Computed values

rev-vdW-DF2 predicts that the reaction Ir(acac)(CO)2* + O* → Ir(acac)(CO)* + CO2* on Ir(111) (acac: acetylacetonate) (remark: the saddle is only one stage's, and another may be higher; DFT didn't follow the whole path) has a Ir-C distance in the transition state (breaking bond) of 2.10 Å, a C-O distance in the transition state (forming bond) of 1.78 Å, a magnitude of the transition state's imaginary frequency (rigid slab) of 337 cm-1, a net Bader charge on the adsorbate in the transition state of -0.67 e and a zero-point correction to the forward barrier of -0.05 eV.